At the WC level, the (001) surface of Al2MoO6 [P42/mnm] (17.1 Å film) shows an ionization potential of 5.10 eV.

At the r2SCAN+rVV10 level, a 2D form of NiBi2F8 shows an ionization potential of 7.76 eV.

According to DFT (r2SCAN), the (010) surface of Ca2AlTaO6 [P21/c] (8.1 Å film) has an ionization potential of 6.11 eV.

According to HISS, the (11-20) surface of KMg2Cd2As3 [R-3m] (t_film = 8.8 Å) has an ionization potential of 4.99 eV.

According to HISS, a sheet of Ca2MnI6 [R-3] (2 layers) has an ionization potential of 7.39 eV.

According to hybrid DFT (HSE06), the (110) surface of InGaNAs [Pmc21] (9.9 Å film) has an ionization potential of 5.54 eV.

According to DFT (r2SCAN), the (11-20) surface of Pb3Sn2Se2Te3 [R3m] (t_film = 8.8 Å) has an ionization potential of 4.64 eV.

According to r2SCAN+rVV10, the (11-20) surface of RbMgCrBr6 [P312] (t_film = 10.0 Å) has an ionization potential of 6.85 eV.

According to r2SCAN+D3(BJ), the (001) surface of rock salt NaH (t_film = 14.3 Å) has an ionization potential of 4.42 eV.

According to rev-vdW-DF2, a sheet of ZrSe3 [P21/m] (1 layer) has an ionization potential of 5.44 eV.

At the HISS level, the (010) surface of ordered Cd0.5Hg0.5Se [Cm] (t_film = 6.5 Å) shows an ionization potential of 6.22 eV.

At the r2SCAN+SOC level, the (100) surface of K3F2Br [Immm] (t_film = 10.7 Å) shows an ionization potential of 5.06 eV.

At the DFT (PBEsol) level, the (110) surface of cubic Li2S (t_film = 12.0 Å) shows an ionization potential of 5.39 eV.

At the hybrid DFT (HSE06) level, the (010) surface of Bi3SeS3 [P2_1/m] (t_film = 7.7 Å) shows an ionization potential of 4.82 eV.

According to HSE03, the (010) surface of SnGe2SeTe2 [Cm] (t_film = 4.2 Å) has an ionization potential of 4.72 eV.

According to DFT-LDA, a sheet of VTe2H [R3m] (1 layer) has an ionization potential of 5.09 eV.

At the DFT (PBEsol) level, a 2D form of HgTeSe2 shows an ionization potential of 5.50 eV.

At the DFT (r2SCAN) level, the (010) surface of K2CdO2 [Pbcn] (t_film = 6.1 Å) (remark: doubtful: the cells may differ in a second way, such as a distortion that only some of them made, so their differences needn't come from the stated change) shows an ionization potential of 2.56 eV.

According to DFT (PBEsol), the (100) surface of NbAsO5 [P4/n] (t_film = 9.9 Å) has an ionization potential of 7.69 eV.

According to DFT-LDA, the (11-20) surface of InAl3As4 [P3m1] (4.1 Å film) has an ionization potential of 5.65 eV.

At the DFT-LDA level, the (100) surface of Ca2CdSb2 [Cmc2_1] (t_film = 9.2 Å) shows an ionization potential of 4.27 eV.

At the DFT (r2SCAN) level, a thin (10-10)-oriented layer of Rb2LiCrI6 (around 14 Å in thickness, indices relative to the ordered structure's axes) shows an ionization potential of 5.42 eV.

According to r2SCAN+D4, the (11-20) surface of RbZnP [P63/mmc] (8.1 Å film) has an ionization potential of 3.58 eV.

According to HSEsol+SOC, the (11-20) surface of Hg3S2Se [P3m1] (t_film = 4.2 Å) has an ionization potential of 6.02 eV.

At the r2SCAN+D3(BJ) level, a 2D form of LiScI4 [C2/m] (1-layer-thick film) shows an ionization potential of 6.42 eV.

According to hybrid DFT (HSE06), the (010) surface of Ca2VO4 [Pbam] (t_film = 4.6 Å) has an ionization potential of 4.25 eV.

According to TASK, a sheet of In3GaSe4 [Cm] (2 layers) (remark: doubtful) has an ionization potential of 5.72 eV.

According to vdW-DF2, the (001) surface of Na2Li2HfO4 [C2/m] (t_film = 18.4 Å) has an ionization potential of 4.51 eV.

According to HISS, the (11-20) surface of CsHgInCl6 [P312] (6.8 Å film) has an ionization potential of 8.93 eV.

At the HSEsol level, the (100) surface of Bi2SSe2 [Pnma] (t_film = 11.5 Å) shows an ionization potential of 5.84 eV.

According to r2SCAN+SOC, a 2D form of MgSnGe2O6 [R3] (2L) (remark: doubtful) has an ionization potential of 6.19 eV.

According to r2SCAN+SOC, the (010) surface of imiterite (Ag2HgS2) [P21/c] (11.8 Å film) has an ionization potential of 5.60 eV.